Pt₂Ni₂GeSi₃ [Pm, #6] by PET-OMat-S (machine-learned potential) (remark: without LO-TO splitting) → highest zone-center phonon 416 cm⁻¹
AlNbO₄ [Pbcn, #60] by DFT (PBEsol) (remark: without LO-TO splitting) → highest zone-center phonon 839 cm⁻¹